{"formula": "amorphous In-Ga-Zn oxide (In:Ga:Zn = 2:1:3)", "case": "Zn atom (bonded to 4 O at 1.92 to 2.09 Å), defect-free, quenched sample 7", "xc": "LAK on r2SCAN geometries", "remark": "such values missed their lab check; a learned potential made the glass", "⁶⁷Zn quadrupole coupling C_Q (eQV_zz/h) [MHz]": 38.8}
{"formula": "subsurface O_i beneath Al/Rh-terminated RhAl(110)", "case": "1.3 O atoms/nm², most stable site 2.15 to 4.3 Å deep", "xc": "rev-vdW-DF2", "remark": "this method missed its lab check on pure metals", "E_abs(O) relative to gas-phase H2O minus H2 (negative = energetically favorable) [eV]": 2.74, "relative energy vs. surface O [eV]": 3.37}
{"formula": "chlorinated α-Al2O3(0001) bearing 5.1 nm⁻² terminal Cl and 5.1 nm⁻² bridging OH", "case": "reaction O-H* + SiCl4 → O-SiCl3* + HCl (first ligand exchange), 1.37 nm² cell", "xc": "HSE06-D3(BJ)//r2SCAN+rVV10", "remark": "not checked against measurements", "energy of adsorption of the unreacted species (exothermic taken as negative) [eV]": -0.33, "overall reaction energy ΔE (isolated reactants → isolated products) [eV]": 1.73, "overall reaction energy at the most favourable site found (isolated reactants → isolated products) [eV]": 1.51, "pre-desorption reaction energy E_rxn (vs. separated reactants) [eV]": 1.55, "energy required to desorb the gaseous product [eV]": 0.18}
{"formula": "perovskite cell of 8 BaTiO3 units with co-substitution of 6 Ba by Ca and 6 Ti by Hf", "case": "one quasi-random cell, stress-free, space group Cc", "xc": "DD-PBE0 on r2SCAN+rVV10 geometries", "remark": "not checked against measurements", "calculated electronic band gap [eV]": 5.26}